{"compound": "Pb2MgO5", "space_group": "Cmcm", "system": "Ti on Pb's site", "method": "the study of a defect (r2SCAN, against HSE06's band edges)", "defect's formation energy in mid-gap, under the growth that favours it [eV]": 0.47, "defect's formation energy in mid-gap on its cheapest site, under the growth that favours it [eV]": 0.47}
{"compound": "Ag3InGa2Se6 (silver indium gallium selenide)", "space_group": "#82", "system": "chromium substitutional on silver", "method": "the study of a defect (r2SCAN+rVV10, against HSE06's band edges)", "defect's formation energy in mid-gap, under the growth that favours it [eV]": 1.02}
{"compound": "LiMgAlSe3 (lithium magnesium aluminum selenide)", "space_group": "#8", "system": "hydrogen interstitial", "method": "the study of a defect (r2SCAN, against HSE06's band edges)", "defect's formation energy in mid-gap, under the growth that favours it [eV]": 1.71}
{"compound": "CdInPSe", "space_group": "#160", "system": "palladium substitutional on indium", "method": "the study of a defect (r2SCAN+rVV10, against HSE06's band edges)", "defect's formation energy in mid-gap, under the growth that favours it [eV]": 2.98}
{"compound": "bixbyite In2O3", "space_group": "#206", "system": "magnesium substitutional on indium", "method": "the study of a defect (r2SCAN, against HSE06's band edges, with one trapped carrier's self-interaction removed)", "defect's formation energy in mid-gap, under the growth that favours it [eV]": 1.62}
{"compound": "Zn3BeS4 (zinc beryllium sulfide)", "space_group": "#160", "system": "oxygen substitutional on sulfur", "method": "the study of a defect (r2SCAN, against HSE06's band edges)", "defect's formation energy in mid-gap, under the growth that favours it [eV]": 2.06}
{"compound": "Mg2CdSe3 (magnesium cadmium selenide)", "space_group": "#9", "system": "nitrogen interstitial", "method": "the study of a defect (r2SCAN+rVV10, against HSE06's band edges)", "defect's formation energy in mid-gap, under the growth that favours it [eV]": 4.05, "interstitial's formation energy in mid-gap, from its element [eV]": 3.02}
{"compound": "ZnSnAsP", "space_group": "#24", "system": "interstitial zinc", "method": "the study of a defect (r2SCAN, against HSE06's band edges)", "defect's formation energy in mid-gap, under the growth that favours it [eV]": 1.94, "interstitial's formation energy in mid-gap, from its element [eV]": 1.80}
{"compound": "Ca2PO3N", "space_group": "#62", "system": "yttrium substitutional on calcium", "method": "the study of a defect (r2SCAN, against HSE06's band edges)", "defect's formation energy in mid-gap, under the growth that favours it [eV]": 0.49}
{"compound": "rutile TiO2", "space_group": "P42/mnm", "system": "interstitial Li", "method": "the study of a defect (r2SCAN, against HSE06's band edges, with one trapped carrier's self-interaction removed)", "defect's formation energy in mid-gap, under the growth that favours it [eV]": -0.68, "interstitial's formation energy in mid-gap, from its element [eV]": -2.52}
{"compound": "Rb4SnO3 (rubidium tin oxide)", "space_group": "#61", "system": "oxygen antisite on the tin site", "method": "the study of a defect (r2SCAN+rVV10, against HSE06's band edges, with one trapped carrier's self-interaction removed)", "defect's formation energy in mid-gap, under the growth that favours it [eV]": 4.24}
{"compound": "α-Zn2SiO4", "system": "copper substitutional on zinc", "method": "the study of a defect (r2SCAN, against HSE06's band edges)", "defect's formation energy in mid-gap, under the growth that favours it [eV]": 0.74}